PBEsol gives a neutral Co vacancy (site 3 of 3) in Co3Pt [I4/mmm] (32-atom cell, Co-rich) (remark: doubtful: it relaxed to a cell whose proportions differ from the given one's by over 8%) an energy of formation of 1.75 eV. r2SCAN gives neutral aluminum on the iridium site in IrRh4Al5 [P4/mmm] (40-atom simulation cell, with respect to the elemental phases) an energy of formation of 2.52 eV. PBEsol predicts that neutral gold on the silver site in Ba8AuAg3 [R-3m] (24-atom simulation cell, with respect to the elemental phases) has an energy of formation of -1.16 eV. mBEEF gives neutral titanium on the niobium site (6-fold site) in ZnTiNb2O8 [P2] (24-atom simulation cell, with respect to the elemental phases) (remark: doubtful: it includes the strain energy of another functional's geometry) an energy of formation of 1.23 eV. HSE06 gives a neutral Se interstitial in Be2Zn3SSe4 [I-4m2] (50-atom cell, from the pure elements) an energy of formation of 2.01 eV. r2SCAN+rVV10 gives a neutral molybdenum interstitial in WTiMo2Se8 [Pmm2] (24-atom simulation cell, with respect to the elemental phases) an energy of formation of 2.91 eV. HSE06+D3(BJ) gives a neutral selenium vacancy (site 4 of 4) in TaPt3Se8 [P-3m1] (36-atom simulation cell, with respect to the elemental phases) (remark: doubtful: it includes the strain energy of another functional's geometry) an energy of formation of 2.16 eV. BEEF-vdW predicts that a neutral tin vacancy (site 1 of 3) in La2Ni3IrSn4 [P-4m2] (30-atom simulation cell, with respect to the elemental phases) (remark: doubtful: it includes the strain energy of another functional's geometry) has an energy of formation of 1.94 eV. vdW-DF-cx gives a neutral zinc vacancy (next to 10 Ag) in LaAg9Zn3 [P-1] (26-atom simulation cell, with respect to the elemental phases) (remark: doubtful: it includes the strain energy of another functional's geometry) an energy of formation of 1.29 eV. PBEsol gives neutral niobium on the ruthenium site in Nb6RuIn [Pm-3] (32-atom simulation cell, with respect to the elemental phases) an energy of formation of 0.71 eV. r2SCAN gives a neutral O interstitial in Cd6Se5Te [Pmm2] (24-atom cell, from the pure elements) an energy of formation of 0.04 eV. OFR2 predicts that a neutral Mg-on-Al antisite in Mg4La5Al [P4/mmm] (40-atom cell, from the pure elements) (remark: doubtful: it includes the strain energy of another functional's geometry) has an energy of formation of 0.40 eV. LDA predicts that a neutral gallium interstitial in In3GaTeSe3 [Pmn2_1] (32-atom simulation cell, with respect to the elemental phases) (remark: doubtful: it includes the strain energy of another functional's geometry) has an energy of formation of 0.74 eV. mBEEF predicts that a neutral antimony vacancy in Ba3InSb2O9 [P-3m1] (45-atom simulation cell, with respect to the elemental phases) (remark: doubtful: it includes the strain energy of another functional's geometry) has an energy of formation of 5.30 eV. r2SCAN+rVV10 predicts that neutral rhodium on the silver site in Rh2AgSe4 [I4_1/amd] (28-atom simulation cell, with respect to the elemental phases) (remark: doubtful: it includes the strain energy of another functional's geometry) has an energy of formation of 0.02 eV. r2SCAN predicts that a neutral Ga vacancy in Mg3Ag7Ga2 [I4/mmm] (24-atom cell, from the pure elements) has an energy of formation of 1.03 eV.